With r²SCAN+rVV10, we obtain for the etch step (*Si)GeCl3 + Cl(g) → *Si• + GeCl4(g) (Cl• breaking the last Ge-Si back bond, from the Ge side; once the site has reacted with 2 Cl2) on Si0.5Ge0.5(100)-(2×1) with its dimer atoms each bearing one Cl (at a site where one Ge atom starts bonded to Cl at 2.17, Cl at 2.18, Cl at 2.19, Si at 2.53 Å, 1.22 nm² cell) (remark: includes the strain of a crowded layer; one random arrangement of the alloy) a Ge-Cl separation at the saddle point (bond formed in the reaction) of 2.93 angstrom, a germanium-silicon distance in the transition-state geometry, for the bond that breaks of 2.63 angstrom and a lower bound on the imaginary frequency of the transition state of 163 cm-1.